Relaxed structures from a DFT study of P on Se's site in MgZn3Se4 (P-43m)

They can include metastable forms and reference structures, such as a clean host or a free molecule. Learned potentials proposed many of the starting structures, and made any amorphous part.

A periodic cell (Mg12PSe47Zn36, charge +3), relaxed in r2SCAN:
96
Lattice="5.7376 11.4751 5.7376 5.7376 5.7376 -11.4751 -5.7376 11.4751 -5.7376" pbc="T T T"
P 0.484 17.656 -15.098
Se 1.263 16.32 -13.377
Se 4.218 12.931 -12.922
Zn 2.84 8.614 -11.454
Mg 5.725 22.942 -11.477
Mg 5.716 11.431 -11.442
Mg -0.134 17.346 -11.36
Zn 2.808 20.1 -11.447
Zn 3.18 14.011 -11.083
Se 4.296 9.907 -9.971
Se 1.441 12.874 -9.963
Se 7.177 12.938 -10.017
Se -1.473 15.711 -9.994
Se 4.272 15.808 -9.993
Se 1.46 18.697 -9.97
Se 4.268 21.474 -10.027
Se 7.172 24.459 -10.002
Zn 8.506 11.393 -8.653
Zn 5.66 25.816 -8.69
Zn 2.907 11.398 -8.567
Zn 0.005 14.341 -8.602
Zn 5.732 14.352 -8.612
Zn 2.822 17.222 -8.556
Zn 5.716 20.068 -8.614
Zn 2.893 22.935 -8.632
Zn 8.536 22.926 -8.594
Zn 5.481 8.352 -8.457
Zn 2.609 5.94 -8.39
Se 7.129 9.839 -7.299
Se -1.495 12.893 -7.255
Se 1.408 10.045 -7.198
Se 4.292 12.925 -7.223
Se 1.449 15.718 -7.199
Se 7.198 15.806 -7.249
Se 4.262 18.676 -7.218
Se 1.482 21.512 -7.226
Se 7.183 21.46 -7.207
Se 4.263 24.487 -7.249
Se 3.976 7.275 -6.912
Zn 8.297 14.033 -6.116
Zn -2.558 14.673 -6.117
Mg 5.739 11.399 -5.769
Zn 2.889 14.33 -5.761
Zn 2.87 20.093 -5.778
Mg 5.728 22.969 -5.802
Mg 0.016 11.533 -5.735
Mg 0.001 17.217 -5.735
Mg 5.711 17.222 -5.73
Zn 2.68 8.771 -5.537
Se -1.372 9.917 -4.323
Se 1.5 12.947 -4.272
Se 7.215 12.94 -4.297
Se -1.483 15.705 -4.272
Se 4.252 15.744 -4.294
Se 1.493 18.668 -4.319
Se 7.129 18.735 -4.275
Se 4.268 21.511 -4.34
Se 1.399 7.187 -4.196
Se 4.26 10.052 -4.209
Se 10.122 16.261 -4.046
Zn -0.015 20.03 -2.979
Zn 2.845 22.942 -2.99
Zn 2.879 5.766 -2.881
Zn 5.675 14.336 -2.913
Zn 0.105 14.372 -2.902
Zn 2.879 17.226 -2.893
Zn 5.682 20.138 -2.883
Zn 0.036 8.572 -2.775
Zn 5.726 8.629 -2.837
Zn 2.879 11.507 -2.821
Zn -2.25 11.25 -2.626
Se -1.474 18.601 -1.556
Se 1.546 21.359 -1.605
Se 1.418 4.288 -1.515
Se 4.27 7.199 -1.466
Se 4.262 12.972 -1.453
Se 7.127 15.707 -1.47
Se 1.481 15.788 -1.475
Se 4.279 18.681 -1.489
Se 1.468 10.015 -1.444
Se -1.368 13.042 -1.419
Mg 0.063 22.827 -0.346
Zn 2.863 8.587 -0.007
Mg 0.077 11.509 0.046
Mg 5.728 11.469 -0.03
Zn 2.863 14.375 -0.01
Zn 8.576 14.373 -0.011
Mg 5.71 17.217 0.013
Zn 2.87 20.025 -0.022
Se 4.261 9.999 1.444
Se 7.18 12.962 1.432
Se 1.506 12.981 1.495
Se 4.225 15.785 1.474
Zn 2.925 11.506 2.836
Zn 5.696 14.348 2.796
Se 4.287 12.985 4.272

A periodic cell (Mg6PSe23Zn18, charge +2, atomic moments summing to 0.5 μB), relaxed in r2SCAN:
48
Lattice="-5.7376 -5.7376 5.7376 -5.7376 5.7376 5.7376 -5.7376 0 -11.4751" pbc="T T T"
Se -7.476 1.464 -7.074
Zn -8.32 -2.556 -6.082
Mg -11.518 -0.004 -5.654
Mg -5.847 0.125 -5.699
Zn -8.727 2.966 -5.643
Se -7.213 -1.488 -4.268
Se -12.936 -1.546 -4.198
Se -10.061 1.511 -4.201
P -10.304 -4.936 -3.459
Zn -11.666 2.884 -3.017
Zn -8.675 -0.027 -2.876
Zn -2.86 -0.001 -2.834
Zn -11.671 -3.045 -2.731
Se -10.276 4.802 -1.962
Se -10.003 -1.61 -1.563
Se -4.27 -1.457 -1.498
Se -12.912 1.444 -1.476
Se -7.21 1.45 -1.527
Se -7.076 -4.21 -1.433
Se -15.781 -1.385 -1.396
Mg -11.368 -0.057 -0.092
Zn -8.595 -2.878 -0.004
Mg -5.735 -0.019 -0.017
Mg -0.135 -0.039 0.039
Zn -8.231 2.559 0.317
Se -12.806 -1.521 1.406
Se -7.202 -1.485 1.449
Se -1.685 -1.456 1.445
Se -9.964 -4.298 1.456
Se -9.992 1.433 1.453
Se -4.343 1.514 1.469
Se -7.166 4.301 1.512
Zn -13.84 0.202 2.631
Zn -5.776 -2.933 2.829
Zn -11.403 2.892 2.848
Zn -11.382 -2.895 2.879
Zn -8.565 -0.042 2.89
Zn -3.037 0.029 2.884
Zn -5.731 2.888 2.952
Se -7.213 -4.257 4.297
Se -9.969 -1.492 4.27
Se -4.38 -1.494 4.288
Se -7.207 1.453 4.293
Mg -11.42 -0.045 5.73
Zn -8.689 2.816 5.683
Zn -8.613 -2.877 5.768
Se -10.008 1.434 7.218
Zn -8.626 -0.035 8.6

A periodic cell (Mg6PSe23Zn18, charge +5), relaxed in r2SCAN:
48
Lattice="-5.7376 -5.7376 5.7376 -5.7376 5.7376 5.7376 -5.7376 0 -11.4751" pbc="T T T"
Se -7.087 -1.364 -9.806
P -5.609 0.185 -8.912
Se -7.038 1.287 -7.479
Zn -8.302 -2.531 -6.072
Mg -5.735 0.026 -5.544
Zn -8.882 3.233 -5.37
Se -9.948 1.411 -4.309
Se -7.238 -1.494 -4.238
Zn -2.862 0.075 -2.887
Zn -11.438 2.569 -2.871
Zn -8.581 0.009 -2.836
Zn -11.773 -2.366 -2.605
Se -10.168 4.522 -1.759
Se -15.608 -1.506 -1.537
Se -9.939 -1.477 -1.467
Se -4.276 -1.385 -1.532
Se -7.235 1.556 -1.514
Se -7.128 -4.192 -1.421
Se -12.928 1.415 -1.421
Mg -5.806 0 -0.073
Zn -8.589 -2.877 0.05
Mg -11.324 0.054 0.01
Zn -8.205 2.612 0.384
Se -4.323 1.5 1.346
Se -12.777 -1.489 1.429
Se -7.216 -1.438 1.43
Se -9.978 -4.234 1.476
Se -9.96 1.506 1.515
Se -7.12 4.378 1.523
Zn -5.794 -2.837 2.785
Zn -3.243 0.009 2.799
Zn -11.43 2.895 2.846
Zn -5.674 2.867 2.809
Zn -11.343 -2.876 2.938
Zn -8.568 -0.033 2.868
Zn -13.756 -0.278 3.183
Se -7.201 -4.195 4.238
Se -7.146 1.509 4.21
Se -4.352 -1.486 4.274
Se -9.974 -1.414 4.286
Mg -6.12 5.316 5.205
Zn -8.913 2.603 5.343
Zn -8.629 -2.865 5.689
Mg -5.77 0.036 5.718
Mg -11.374 0.063 5.778
Se -7.265 -1.415 7.138
Se -9.94 1.588 7.226
Zn -8.582 0.084 8.53

A periodic cell (Mg6PSe23Zn18, charge +4, atomic moments summing to 0.5 μB), relaxed in r2SCAN with forces of up to 0.11 eV/Å left:
48
Lattice="-5.7376 -5.7376 5.7376 -5.7376 5.7376 5.7376 -5.7376 0 -11.4751" pbc="T T T"
Se -7.099 -1.111 -9.751
P -5.419 0.314 -9.149
Se -7.427 1.481 -6.983
Zn -8.308 -2.539 -6.108
Mg -11.51 -0.013 -5.671
Mg -5.815 0.097 -5.584
Zn -8.74 3.012 -5.582
Se -7.233 -1.52 -4.26
Se -10.031 1.476 -4.24
Zn -8.656 -0.044 -2.873
Zn -2.837 0.034 -2.891
Zn -11.5 2.748 -2.889
Zn -11.801 -2.834 -2.614
Se -10.16 4.734 -1.858
Se -10.009 -1.615 -1.563
Se -15.682 -1.45 -1.513
Se -4.251 -1.414 -1.534
Se -12.905 1.436 -1.463
Se -7.23 1.483 -1.547
Se -7.066 -4.172 -1.392
Mg -11.332 -0.028 -0.069
Mg -5.762 -0.01 -0.059
Zn -8.617 -2.872 0.018
Zn -8.212 2.548 0.34
Se -12.815 -1.489 1.407
Se -7.215 -1.454 1.406
Se -4.333 1.504 1.401
Se -9.964 -4.264 1.471
Se -9.976 1.45 1.472
Se -7.154 4.336 1.476
Zn -5.769 -2.842 2.758
Zn -11.407 2.887 2.821
Zn -5.707 2.901 2.841
Zn -11.374 -2.883 2.883
Zn -8.569 -0.059 2.864
Zn -3.185 0.21 3.032
Zn -13.677 -0.198 3.127
Se -7.227 -4.172 4.204
Se -7.132 1.445 4.222
Se -4.37 -1.482 4.27
Se -9.991 -1.443 4.275
Zn -8.869 2.582 5.341
Mg -5.916 5.602 5.364
Zn -8.641 -2.86 5.719
Mg -11.353 0.039 5.799
Se -7.208 -1.546 7.208
Se -9.887 1.554 7.232
Zn -8.546 -0.009 8.543

A periodic cell (Mg12PSe47Zn36, charge -1), relaxed in r2SCAN:
96
Lattice="5.7376 11.4751 5.7376 5.7376 5.7376 -11.4751 -5.7376 11.4751 -5.7376" pbc="T T T"
P 1.447 18.672 -15.762
Zn 0.013 14.372 -14.331
Zn 2.871 22.928 -14.335
Se 1.49 15.756 -12.949
Zn 2.896 8.625 -11.463
Mg 0.009 11.482 -11.469
Zn -2.863 14.341 -11.469
Zn 2.858 14.35 -11.489
Mg 0.004 17.215 -11.5
Zn 2.874 20.095 -11.505
Se 4.278 10.008 -9.983
Se 1.473 12.953 -10.002
Se 4.268 15.744 -10.008
Se -1.461 15.754 -10.012
Se 1.472 18.689 -10.017
Se 4.273 21.489 -10.006
Zn 5.844 8.5 -8.71
Zn 2.897 5.746 -8.59
Zn 0.009 8.604 -8.604
Zn -2.85 11.488 -8.577
Zn 2.87 11.465 -8.615
Zn -0.014 14.335 -8.602
Zn 5.732 14.34 -8.61
Zn 2.865 17.217 -8.617
Zn 0.003 20.081 -8.614
Zn 5.741 20.091 -8.609
Zn 2.876 22.956 -8.609
Se 4.277 7.227 -7.204
Se 1.462 10.016 -7.197
Se 7.194 10.015 -7.202
Se 4.262 12.946 -7.202
Se -1.47 12.968 -7.192
Se 1.471 15.747 -7.214
Se 7.207 15.743 -7.209
Se 4.276 18.683 -7.207
Se 1.475 21.486 -7.205
Se 7.209 21.485 -7.203
Se 4.275 24.421 -7.204
Mg 0.008 5.744 -5.731
Zn -2.854 8.635 -5.726
Zn 2.871 8.598 -5.749
Mg -5.689 11.521 -5.692
Mg -0.026 11.479 -5.733
Mg 5.741 11.471 -5.74
Zn 2.861 14.343 -5.735
Zn 8.615 14.353 -5.73
Mg -0.002 17.209 -5.734
Mg 5.748 17.217 -5.732
Zn 2.877 20.084 -5.734
Zn -2.971 14.246 -5.614
Se 1.471 7.216 -4.262
Se 4.262 10.01 -4.266
Se 7.204 12.947 -4.268
Se 1.458 12.952 -4.265
Se 4.271 15.748 -4.265
Se 10.006 15.745 -4.266
Se -1.462 15.759 -4.273
Se 1.473 18.685 -4.273
Se 7.219 18.684 -4.267
Se 4.276 21.485 -4.266
Se -1.474 10.02 -4.247
Zn -2.98 11.595 -2.978
Zn -2.866 5.74 -2.868
Zn 2.859 5.727 -2.866
Zn -0.016 8.613 -2.878
Zn 2.859 11.479 -2.871
Zn 5.742 14.344 -2.862
Zn -0.03 14.356 -2.861
Zn 2.868 17.218 -2.862
Zn 0.008 20.087 -2.862
Zn 0.017 2.888 -2.841
Se 1.494 4.27 -1.456
Se -1.461 7.2 -1.459
Se 4.274 7.209 -1.475
Se 1.466 10.006 -1.469
Se -1.465 12.94 -1.463
Se 4.27 12.945 -1.462
Se 7.209 15.745 -1.464
Se 1.471 15.751 -1.465
Se -1.468 18.688 -1.468
Se 4.274 18.685 -1.464
Se 1.472 21.481 -1.473
Mg 0.004 5.714 0.004
Zn 2.865 8.602 -0.006
Mg -0.006 11.487 -0.006
Mg 5.745 11.48 0.01
Zn 2.871 14.354 0.004
Mg 0.005 17.225 0.004
Se 1.469 7.206 1.47
Se 4.268 10.004 1.467
Se 1.472 12.946 1.47
Se 7.212 12.948 1.479
Se 4.277 15.748 1.472
Se 1.475 18.692 1.472
Zn 2.881 11.482 2.879
Se 4.272 12.948 4.269

A periodic cell (Mg12PSe47Zn36, charge +1), relaxed in r2SCAN:
96
Lattice="5.7376 11.4751 5.7376 5.7376 5.7376 -11.4751 -5.7376 11.4751 -5.7376" pbc="T T T"
Se -0.785 16.433 -15.419
P 0.923 18.134 -15.421
Zn 2.713 17.16 -14.279
Zn 0.202 14.449 -14.209
Se 4.214 18.673 -12.98
Se 4.304 12.93 -12.878
Se 1.579 15.699 -12.667
Zn 2.886 8.678 -11.45
Mg 0.04 11.542 -11.519
Zn -2.822 14.394 -11.486
Mg 5.703 17.241 -11.49
Zn 2.885 20.096 -11.473
Mg 5.737 11.468 -11.384
Mg 0.025 17.237 -11.371
Zn 2.979 14.275 -11.312
Se 7.225 12.973 -9.98
Se 4.301 21.492 -10.012
Se 4.3 9.979 -9.927
Se 1.507 12.896 -9.935
Se -1.461 15.748 -9.94
Se 4.331 15.771 -9.932
Se 1.514 18.72 -9.949
Zn 0.044 8.649 -8.594
Zn 8.552 11.433 -8.621
Zn 0.06 14.347 -8.597
Zn 5.755 14.358 -8.565
Zn 2.902 17.232 -8.562
Zn 0.037 20.113 -8.559
Zn 5.774 20.107 -8.596
Zn 2.947 22.969 -8.616
Zn 2.974 5.949 -8.471
Zn 5.687 8.445 -8.538
Zn 2.906 11.446 -8.528
Se 4.317 24.512 -7.258
Se 7.186 9.962 -7.226
Se -1.434 12.897 -7.216
Se 4.311 12.949 -7.161
Se 1.501 15.748 -7.178
Se 7.242 15.827 -7.219
Se 4.325 18.701 -7.187
Se 1.527 21.534 -7.199
Se 7.239 21.522 -7.219
Se 1.458 10.041 -7.134
Se 4.225 7.322 -6.924
Zn 8.355 14.053 -6.104
Zn -2.6 14.617 -6.076
Mg 0.068 5.783 -5.786
Zn -2.814 8.628 -5.712
Mg 5.755 11.44 -5.712
Zn 2.902 14.35 -5.715
Mg 0.017 17.209 -5.726
Mg 5.779 17.259 -5.682
Zn 2.92 20.11 -5.746
Zn 2.804 8.722 -5.569
Mg -0.007 11.478 -5.639
Se 7.257 12.978 -4.279
Se -1.489 15.713 -4.266
Se 4.286 15.781 -4.267
Se 1.503 18.686 -4.307
Se 4.346 21.507 -4.314
Se 1.427 7.238 -4.203
Se -1.498 10.03 -4.193
Se 4.29 10.071 -4.162
Se 1.497 12.966 -4.239
Se 7.271 18.724 -4.239
Zn 2.917 22.946 -2.961
Zn -2.831 5.789 -2.86
Zn 2.878 5.798 -2.864
Zn 5.767 14.418 -2.883
Zn 2.889 17.249 -2.859
Zn 0.032 20.092 -2.949
Zn -0.02 8.639 -2.798
Zn 2.897 11.538 -2.789
Zn 0.004 14.31 -2.84
Se 1.561 21.43 -1.577
Se 1.423 4.309 -1.484
Se 4.322 13.026 -1.452
Se 1.459 15.782 -1.488
Se 7.302 15.797 -1.529
Se -1.406 18.637 -1.539
Se 4.299 18.72 -1.482
Se 4.291 7.222 -1.44
Se 1.479 10.041 -1.436
Zn 2.879 8.628 0.001
Mg 5.775 11.518 -0.015
Zn 2.881 14.41 -0.011
Mg 0.041 17.238 0.039
Se 4.298 10.033 1.438
Se 1.461 12.988 1.418
Se 7.243 12.986 1.446
Se 4.289 15.834 1.418
Se 1.491 18.743 1.489
Zn 2.886 11.525 2.77
Zn 5.727 14.402 2.773
Se 4.215 13.052 4.16
Mg 5.918 11.665 5.307

A periodic cell (Mg12PSe47Zn36, atomic moments summing to 0.5 μB), relaxed in r2SCAN:
96
Lattice="5.7376 11.4751 5.7376 5.7376 5.7376 -11.4751 -5.7376 11.4751 -5.7376" pbc="T T T"
Zn 2.788 17.222 -14.422
Se 4.248 18.653 -12.962
Se 4.257 24.412 -12.953
Se 4.265 12.922 -12.946
Se 1.47 15.72 -12.95
Mg 5.745 5.77 -11.463
Zn 2.86 14.324 -11.482
Mg -0.008 17.198 -11.499
Zn 2.859 20.061 -11.493
Se 4.245 9.998 -10.004
Se 1.456 12.932 -10.016
Se -1.475 15.737 -10.023
Se 4.256 15.729 -10.013
Se 1.453 18.668 -10.019
Se 7.196 18.67 -10.015
Se 4.254 21.465 -10.021
Se 7.194 24.41 -10.017
Zn 5.732 8.507 -8.689
Zn 2.85 11.464 -8.612
Zn 8.594 11.459 -8.616
Zn -0.009 14.338 -8.621
Zn 5.725 14.329 -8.616
Zn 2.857 17.202 -8.617
Zn 8.601 17.206 -8.608
Zn 5.723 20.069 -8.615
Zn 2.859 22.938 -8.619
Zn 8.595 22.944 -8.613
Zn 5.732 25.804 -8.598
Se 4.244 7.201 -7.206
Se 1.451 9.999 -7.21
Se 7.188 9.965 -7.244
Se -1.47 12.939 -7.229
Se 4.256 12.933 -7.213
Se 1.457 15.736 -7.216
Se 7.198 15.737 -7.217
Se 4.254 18.672 -7.213
Se 10.009 18.692 -7.202
Se 1.457 21.473 -7.218
Se 7.188 21.475 -7.221
Se 4.252 24.405 -7.213
Mg 5.731 11.451 -5.762
Zn 2.85 8.6 -5.744
Mg -0.026 11.461 -5.744
Zn -2.951 14.246 -5.741
Zn 2.856 14.336 -5.746
Zn 8.601 14.35 -5.747
Mg -0.025 17.19 -5.742
Mg 5.726 17.204 -5.747
Zn 2.853 20.073 -5.745
Zn 8.586 20.09 -5.741
Mg 5.724 22.939 -5.745
Se 1.456 7.194 -4.28
Se -1.476 9.983 -4.266
Se 4.257 9.998 -4.28
Se 1.455 12.931 -4.283
Se 7.201 12.936 -4.29
Se -1.507 15.705 -4.285
Se 4.255 15.736 -4.278
Se 10.017 15.759 -4.262
Se 1.446 18.674 -4.271
Se 7.192 18.674 -4.281
Se 4.255 21.466 -4.279
P -4.193 13.01 -4.194
Zn 2.861 5.726 -2.886
Zn -0.009 8.585 -2.876
Zn 5.727 8.598 -2.879
Zn 2.856 11.465 -2.879
Zn -0.021 14.323 -2.877
Zn 5.726 14.336 -2.882
Zn 2.854 17.2 -2.876
Zn 8.587 17.212 -2.865
Zn -0.013 20.089 -2.87
Zn 5.728 20.074 -2.875
Zn 2.87 22.95 -2.885
Se 1.47 4.26 -1.491
Se 4.261 7.195 -1.48
Se 1.461 9.991 -1.48
Se 4.26 12.934 -1.481
Se 1.452 15.727 -1.483
Se 7.193 15.728 -1.48
Se 4.259 18.667 -1.482
Se 1.473 21.498 -1.455
Mg -0.009 5.705 -0.008
Zn 2.858 8.592 -0.011
Mg -0.013 11.458 -0.013
Mg 5.726 11.466 -0.01
Zn 2.858 14.331 -0.012
Zn 8.595 14.337 -0.005
Mg -0.01 17.199 -0.009
Mg 5.727 17.201 -0.01
Zn 2.874 20.067 -0.003
Se 1.455 7.194 1.456
Se 4.256 10 1.463
Se 7.192 12.936 1.457
Se 4.25 15.738 1.453
Zn 5.732 14.352 2.85

A periodic cell (Mg12PSe47Zn36, charge +2, atomic moments summing to 0.5 μB), relaxed in r2SCAN:
96
Lattice="5.7376 11.4751 5.7376 5.7376 5.7376 -11.4751 -5.7376 11.4751 -5.7376" pbc="T T T"
Se -0.807 16.408 -15.307
P 0.811 18.043 -15.182
Zn 2.778 17.071 -14.253
Zn 0.242 14.324 -14.155
Se 4.194 18.662 -12.994
Se 4.29 12.917 -12.882
Se 1.559 15.672 -12.65
Zn 2.838 8.681 -11.45
Mg 0.009 11.517 -11.497
Zn -2.829 14.385 -11.471
Mg 5.691 17.233 -11.486
Zn 2.851 20.068 -11.479
Mg 5.743 11.478 -11.393
Mg 5.749 22.948 -11.431
Zn 2.986 14.248 -11.294
Mg 0.009 17.219 -11.339
Se 4.246 10.014 -9.953
Se 7.213 12.975 -9.977
Se 4.261 21.471 -10.021
Se 1.48 12.894 -9.936
Se -1.483 15.74 -9.926
Se 4.312 15.768 -9.928
Se 1.495 18.708 -9.942
Zn 0 8.653 -8.573
Zn 8.548 11.44 -8.632
Zn 0.055 14.346 -8.588
Zn 5.737 14.353 -8.565
Zn 0.018 20.098 -8.551
Zn 5.732 20.086 -8.609
Zn 2.92 22.943 -8.607
Zn 5.57 8.559 -8.538
Zn 2.867 11.468 -8.507
Zn 2.883 17.227 -8.545
Zn 2.85 5.994 -8.419
Se 7.171 9.948 -7.249
Se -1.445 12.893 -7.212
Se 4.296 12.945 -7.156
Se 1.48 15.744 -7.166
Se 7.228 15.814 -7.202
Se 4.303 18.694 -7.177
Se 1.508 21.514 -7.188
Se 7.197 21.507 -7.222
Se 4.291 24.482 -7.248
Se 1.44 10.03 -7.127
Se 4.212 7.312 -6.918
Zn 8.313 14.016 -6.098
Zn -2.544 14.666 -6.099
Mg 0.038 5.757 -5.767
Zn -2.828 8.595 -5.704
Mg 5.738 11.428 -5.715
Zn 2.89 14.349 -5.703
Mg 0.02 17.231 -5.712
Mg 5.75 17.241 -5.68
Zn 2.907 20.103 -5.734
Mg -0.013 11.484 -5.639
Zn 2.786 8.734 -5.543
Se 7.23 12.956 -4.265
Se -1.477 15.726 -4.258
Se 4.27 15.772 -4.25
Se 1.501 18.693 -4.277
Se 4.307 21.508 -4.284
Se 1.419 7.217 -4.207
Se -1.495 9.998 -4.206
Se 4.279 10.061 -4.16
Se 1.486 12.959 -4.237
Se 7.226 18.733 -4.237
Zn 2.866 5.795 -2.854
Zn 5.74 14.4 -2.872
Zn 0.017 20.091 -2.94
Zn 2.883 22.958 -2.943
Zn -2.839 5.746 -2.842
Zn -0.014 8.613 -2.788
Zn 2.87 11.525 -2.795
Zn 0.004 14.307 -2.845
Zn 2.872 17.232 -2.841
Se 1.42 4.297 -1.472
Se 4.299 13.004 -1.451
Se 1.443 15.765 -1.475
Se 7.277 15.775 -1.509
Se -1.422 18.633 -1.525
Se 4.28 18.704 -1.464
Se 1.539 21.44 -1.528
Se 4.272 7.219 -1.431
Se 1.463 10.031 -1.435
Zn 2.867 8.631 0.01
Mg 5.753 11.502 -0.015
Zn 2.862 14.381 -0.012
Se 1.445 12.976 1.43
Se 7.225 12.976 1.443
Se 4.271 15.799 1.432
Se 4.281 10.035 1.459
Se 1.488 18.698 1.49
Zn 2.862 11.52 2.789
Zn 5.737 14.392 2.777
Se 4.207 13.061 4.19
Mg 5.725 11.509 5.34

A periodic cell (Mg6PSe23Zn18, charge +1), relaxed in r2SCAN with forces of up to 0.16 eV/Å left:
48
Lattice="-5.7376 -5.7376 5.7376 -5.7376 5.7376 5.7376 -5.7376 0 -11.4751" pbc="T T T"
Zn -8.274 0.337 -8.904
Se -7.088 1.581 -7.267
Se -10.049 4.286 -7.157
Se -10.286 -2.053 -6.631
Mg -5.688 0.045 -5.807
Zn -8.614 2.865 -5.793
Mg -11.564 -0.05 -5.62
Zn -8.164 -3.051 -5.537
P -10.271 -3.678 -4.859
Se -9.941 1.424 -4.325
Se -7.042 -1.402 -4.234
Se -12.902 4.266 -4.247
Zn -11.403 -2.707 -3.058
Zn -2.98 -0.094 -2.891
Zn -8.555 -0.011 -2.869
Zn -11.375 2.831 -2.932
Zn -5.697 2.833 -2.871
Se -7.197 -4.254 -1.47
Se -9.941 -1.474 -1.494
Se -12.825 1.437 -1.523
Se -7.169 1.457 -1.464
Se -9.978 4.23 -1.472
Se -4.295 -1.526 -1.419
Zn -8.601 -2.861 0.035
Mg -5.759 -0.052 0.032
Mg -11.383 -0.017 -0.027
Zn -8.551 2.825 0.032
Se -9.998 -4.277 1.447
Se -12.886 -1.507 1.405
Se -7.203 -1.495 1.545
Se -9.967 1.446 1.478
Se -4.345 1.467 1.516
Se -7.21 4.266 1.489
Zn -8.602 -0.014 2.913
Zn -11.409 2.831 2.869
Zn -5.779 2.891 2.944
Zn -5.927 -3.016 2.994
Zn -13.988 -0.324 3.14
Se -7.446 -4.374 4.297
Se -10.06 -1.44 4.28
Se -7.201 1.446 4.325
Mg -5.772 -5.657 5.696
Zn -8.694 -2.839 5.751
Mg -11.462 0.04 5.806
Zn -8.615 2.857 5.772
Se -7.41 -1.395 7.274
Se -10.06 1.55 7.287
Zn -8.717 0.067 8.68

A periodic cell (Mg12PSe47Zn36, charge +1), relaxed in r2SCAN:
96
Lattice="5.7376 11.4751 5.7376 5.7376 5.7376 -11.4751 -5.7376 11.4751 -5.7376" pbc="T T T"
Se 1.461 15.727 -12.949
Zn 2.903 14.313 -11.473
Mg 0.007 17.266 -11.527
Zn 2.812 20.132 -11.495
Mg 5.723 22.969 -11.483
Mg 5.649 11.44 -11.391
Se 4.05 10.105 -9.987
Se 1.422 13.003 -10.041
Se -1.468 15.763 -10.032
Se 4.279 15.758 -10.043
Se 1.464 18.7 -10.029
Se 4.234 21.507 -10.037
Se 7.19 24.426 -9.997
Zn 5.746 8.759 -8.822
Zn 8.476 17.153 -8.677
Zn 2.889 5.797 -8.619
Zn -2.888 11.49 -8.602
Zn 2.741 11.551 -8.567
Zn 5.718 14.321 -8.631
Zn 0.048 14.412 -8.609
Zn 2.903 17.253 -8.641
Zn 5.707 20.11 -8.64
Zn 8.588 22.95 -8.602
Zn 2.867 22.998 -8.625
Zn 5.699 25.828 -8.645
Se 4.36 7.28 -7.311
Se 7.192 10.041 -7.259
Se 1.437 9.996 -7.202
Se -1.363 12.934 -7.25
Se 4.237 12.956 -7.221
Se 7.154 15.705 -7.218
Se 1.514 15.785 -7.232
Se 9.769 18.602 -7.231
Se 4.27 18.711 -7.224
Se 1.483 21.528 -7.209
Se 7.149 21.516 -7.232
Se 4.239 24.471 -7.204
Zn 2.932 8.639 -5.836
Mg 5.747 11.508 -5.771
Mg 5.725 17.221 -5.762
Mg 0.078 17.253 -5.759
Zn 2.885 20.122 -5.751
Mg 0.053 11.484 -5.731
Zn 2.901 14.38 -5.744
Zn 8.619 14.387 -5.731
Zn 8.506 20.108 -5.735
Mg 5.702 22.982 -5.75
Zn -2.441 14.141 -5.475
P -4.573 13.563 -4.898
Se 1.479 7.239 -4.33
Se -1.445 9.975 -4.321
Se 4.282 10.027 -4.303
Se 1.503 12.966 -4.279
Se 7.205 12.978 -4.29
Se 4.264 15.776 -4.269
Se 10.031 15.81 -4.289
Se 1.488 18.735 -4.272
Se 7.154 18.684 -4.258
Se 4.264 21.514 -4.26
Se -1.326 15.832 -4.207
Zn 3.21 6.096 -3.174
Zn 0.041 8.611 -2.861
Zn 5.784 8.681 -2.899
Zn 2.913 11.507 -2.883
Zn 0.107 14.375 -2.857
Zn 5.745 14.373 -2.891
Zn 2.86 17.236 -2.877
Zn -0.015 20.108 -2.885
Zn 5.697 20.082 -2.865
Zn -2.548 11.177 -2.6
Se -1.429 7.195 -1.493
Se 1.476 10.046 -1.499
Se -1.488 13.003 -1.512
Se 4.29 12.972 -1.472
Se 7.207 15.787 -1.501
Se -1.463 18.722 -1.468
Se 1.446 21.512 -1.474
Se 4.318 7.276 -1.445
Se 1.507 15.774 -1.43
Se 4.248 18.685 -1.446
Se 1.176 3.698 -0.928
Zn 2.828 8.642 -0.006
Mg -0.008 11.512 -0.033
Mg 5.741 11.503 0.009
Zn 2.904 14.362 0.022
Zn 8.537 14.373 -0.014
Mg 5.721 17.192 -0.006
Zn 2.8 20.068 -0.026
Se 1.462 7.195 1.438
Se 4.245 10.02 1.441
Se 1.43 12.979 1.424
Se 7.185 12.981 1.507
Se 4.298 15.746 1.522
Zn 2.88 5.78 2.878
Zn 5.576 14.195 2.94
Mg 5.69 11.569 5.646
